tetragonal Co2ZrAs2 (#129) was studied in GGA-PBEsol, where its net magnetic moment equals 0.12 μB per atom.

A neutral Cu interstitial in AmOCl (P4/nmm) (24-atom cell, from the pure elements) was studied in r²SCAN (remark: doubtful: it relaxed to a cell whose proportions differ from the given one's by over 8%), where its formation energy equals 1.58 eV.

Within vdW-DF2, a hexagonal Cu2PdY3Mg3(10-10) slab (#189) (12.8 Å film) (remark: doubtful: it includes the strain energy of another functional's geometry) is found to have a surface energy of 1.18 J/m².

A neutral P vacancy defect (Vac(P)) (site 2 of 3) in monoclinic AlIn6P3As4 (#8) (42-atom cell) was studied in r²SCAN, where its density of states within about 0.4 eV of the Fermi level equals 0.356 states/eV per atom.

a tetragonal sodium thioantimonate(100) slab (10.6 Å film) was studied in LDA, where its ionization potential equals 6.15 eV.

a hexagonal InMo3S3(0001) slab (#176) (11.1 Å film) was studied in GGA-PBEsol (remark: doubtful: the cells may differ in a second way, such as a distortion that only some of them made, so their differences needn't come from the stated change), where its surface energy equals 1.09 J/m².

Within GGA-PBEsol, orthorhombic ordered Ni2Ge0.75Si0.25 (#44) is found to have a density of states within about 0.4 eV of the Fermi level of 0.553 states/eV per atom.

Within HISS, the (100) surface of CdZn2SSe2 (I-4m2) (6.0 Å film) is found to have a calculated smallest direct gap of 2.974 eV.

triclinic Ga2InB2N5 (#1) was studied in PET-OMat-S (machine-learned potential), where its bulk modulus equals 202 GPa.

a trigonal GaCo3Ti2(10-10) slab (#164) (3.5 Å film) was studied in WC, where its density of states within about 0.2 eV of the Fermi level equals 1.031 states/eV per atom, its spin polarisation near the Fermi level equals -10.19 % and its largest spin moment on one atom equals 0.950 μB.

Within r2SCAN+D3(BJ), Hg on the In site (Hg(In)) (next to 1 In and 3 Se) in monoclinic GaIn2Se3 (#12) (1 in 12) is found to have a substitution energy of 1.53 eV.

Within SevenNet-0 (machine-learned potential), tetragonal SnPd2Sc2 (#127) is found to have a formation energy of -0.91 eV per atom.